monoclinic Ag2Al in P2_1/m, #11, (010)-oriented surface, t_film = 10.4 Å
functional: DFT (PBEsol)
surface energy γ: 1.17 J/m^2

CeTi2O6 in P-31m, (10-11) surface, 13.0 Å film
functional: SevenNet-l3i5 (machine-learned potential)
surface energy γ: 0.61 J/m^2

monoclinic Sr2CoReO6 in P2_1/c, #14, (010)-oriented surface, t_film = 8.3 Å
functional: CHGNet 0.3.0 (machine-learned potential)
remark: not the ground state
surface energy γ: 0.67 J/m^2

tetragonal W4Mo in I4/m, #87, (100)-oriented surface, t_film = 7.0 Å
functional: hybrid DFT (HSE06)
remark: doubtful: it includes the strain energy of another functional's geometry
surface energy γ: 4.17 J/m^2

tetragonal InAu2Sb in P4/mmm, #123, (110)-oriented surface, t_film = 11.2 Å
functional: PBEsol+D3(BJ)
remark: doubtful: it includes the strain energy of another functional's geometry
surface energy γ: 0.98 J/m^2

tetragonal Hf3FeRh2 in P4/mmm, #123, (110)-oriented surface, t_film = 8.8 Å
functional: DFT (LDA)
remark: doubtful: it includes the strain energy of another functional's geometry
surface energy γ: 2.15 J/m^2

monoclinic Hf2Ti3Ge4 in P2_1/c, #14, (010)-oriented surface, t_film = 3.4 Å
functional: hybrid DFT (HSE06)
remark: doubtful: it includes the strain energy of another functional's geometry
surface energy γ: 2.22 J/m^2

Ga3NPSb in P3m1, (11-20) surface, 7.5 Å film
functional: DFT (r2SCAN)
surface energy γ: 0.15 J/m^2

tetragonal Ta3VW4 in P4/mmm, #123, (110)-oriented surface, t_film = 9.0 Å
functional: hybrid DFT (HSE06)
remark: doubtful: it includes the strain energy of another functional's geometry
surface energy γ: 3.16 J/m^2

tetragonal ThPt2 in I4/mmm, #139, (001)-oriented surface, t_film = 14.3 Å
functional: SOGGA
surface energy γ: 1.23 J/m^2

monoclinic Zn3SSe2 in Cc, #9, (010)-oriented surface, t_film = 11.8 Å
functional: DFT (PBEsol)
surface energy γ: 0.46 J/m^2

tetragonal Sr4ZnIn3 in P4/mmm, #123, (110)-oriented surface, t_film = 5.6 Å
functional: DFT (PBEsol)
surface energy γ: 0.55 J/m^2